DFT results

PdCuSn4 [Fmmm], neutral Pd vacancy, 24-atom cell, from the pure elements
functional: r²SCAN+SOC
remark: doubtful: it includes the strain energy of another functional's geometry
E_f: 1.24 eV

In₆GaAlN₈ [P3m1], Heᵢ⁰, 32-atom cell, chemical potentials of the pure elements
functional: r2SCAN meta-GGA
E_f: 1.16 eV

CaHf₄S₈ [R-3m], Vac_{Hf}⁰ (site 2 of 2), 26-atom cell, chemical potentials of the pure elements
functional: DFT (PBEsol)
E_f: 5.95 eV

TlTaF₆ [R-3], Vac_{Tl}⁰, 32-atom cell, chemical potentials of the pure elements
functional: AM05
remark: doubtful: it includes the strain energy of another functional's geometry
E_f: 4.66 eV

Sr2Au2PAs [P-6m2], neutral P-on-As antisite, 24-atom cell, from the pure elements
functional: r2SCAN meta-GGA
E_f: -0.02 eV

Zr4AuSnC2 [P-6m2], neutral Sn vacancy, 32-atom cell, from the pure elements
functional: HSE06 hybrid DFT
remark: doubtful: it includes the strain energy of another functional's geometry
E_f: 2.85 eV

MgZn₆S₇ [R3m], Vac_{Zn}⁰ (site 4 of 6), 42-atom cell, chemical potentials of the pure elements
functional: r2SCAN meta-GGA
E_f: 4.69 eV

Ti₃V₂C₅ [C2/m], Va_{V}⁰, 30-atom cell, chemical potentials of the pure elements
functional: PET-OMAD-S (machine-learned potential)
E_f: 6.79 eV

SrRhF₆ [R-3m], Fᵢ⁰, 24-atom cell, chemical potentials of the pure elements
functional: SevenNet-l3i5 (machine-learned potential)
E_f: 0.64 eV

SrCuF₄ [I4/mcm], Vac_{Sr}⁰, 24-atom cell, chemical potentials of the pure elements
functional: AM05
remark: doubtful: it includes the strain energy of another functional's geometry
E_f: 10.25 eV

Y₃Sc₂InN₆ [P2/m], Sc_{Y}⁰ (site 1 of 2), 24-atom cell, chemical potentials of the pure elements
functional: r2SCAN meta-GGA
E_f: -0.40 eV

Ti6CoS2 [P31m], neutral Ti vacancy (12-fold site), 27-atom cell, from the pure elements
functional: DFT (PBEsol)
E_f: 2.15 eV

Fe2NiGa [P4/mmm], neutral Fe-on-Ga antisite, 32-atom cell, from the pure elements
functional: MACE-MPA-0 (machine-learned potential)
E_f: 0.72 eV

Ti3VC2 [P63/mmc], neutral N interstitial, 48-atom cell, from the pure elements
functional: DFT (PBEsol)
remark: doubtful: the cells may differ in a second way, such as a distortion that only some of them made, so their differences needn't come from the stated change
E_f: -4.28 eV

CrTi2ZrN4 [P4/mmm], neutral Ti-on-Zr antisite, 32-atom cell, from the pure elements
functional: r2SCAN meta-GGA
E_f: -0.47 eV

InGaAl₂N₄ [P3m1], Al_{Ga}⁰ (site 1 of 2), 48-atom cell, chemical potentials of the pure elements
functional: r²SCAN+rVV10
E_f: -1.87 eV